{"compound": "pristine Si(001)(2×1)", "system": "band of the rock of PH2 bonded to Si (one mode per cell) at the reacting site after the step PH3(g) → PH2* + H* (at the two atoms of one dimer (bare Si and bare C)), 2.4 nm² surface cell", "method": "PBEsol", "remark": "the product may have lower forms", "ω_harm [cm-1]": 659}
{"compound": "α-cristobalite SiO2(101) with 4.9 single silanols per nm²", "system": "band of the bend of CH bonded to two C and Hf (the 4th highest in wavenumber of 5 such; 2 modes per cell) at the reacting site before the step O-Hf(C5H5)(NMe2)2* → O-HfH(C5H5)(NMe2)* + MeN=CH2 (earlier: HfCp(NMe2)3 binds at O-H and loses NMe2 as HNMe2), 1.6 nm² cell", "method": "rev-vdW-DF2", "remark": "such values missed their lab check in r2SCAN+rVV10", "intensity-weighted mean harmonic frequency [cm-1]": 879}